First-principles data

Formula & System & Method & Remark & ¹¹⁵In C_Q [MHz] \\
\hline
amorphous InGaZnO4 & In atom (bonded to 6 O; 3.20 Å from the defect) at interstitial H (charge -1; as H on metal; nearest metals Ga at 1.6 Å, In at 2.5 Å, In at 2.8 Å, In at 3.1 Å and Ga at 3.2 Å) & HSE06 on r2SCAN geometries & such values missed their lab check, which had only other elements; a learned potential made the glass; usually not the lowest form at this charge & -144 \\